compound	system	theory	remark	initial-state Ga 1s core-level binding energy shift relative to the Ga average in the defect-free film [eV]	initial-state Ga 1s core-level binding energy shift relative to the same atom in the defect-free structure [eV]
a-InGaZnO4 (cooling rate 270 K/ps)	Ga atom (bonded to 4 O; 3.82 Å from the defect) at an O vacancy holding one H (charge +1; as H on metal; the missing O was bonded to 1 In and 3 Zn; nearest metals Zn at 1.9 Å, Zn at 1.9 Å, Zn at 2.3 Å, In at 2.4 Å and Ga at 3.6 Å)	r²SCAN	not checked against measurements; a learned potential made the glass; without the cell's charged background, about 0.2 eV higher per unit of positive charge; with the core hole its sign may differ	0.70	0.02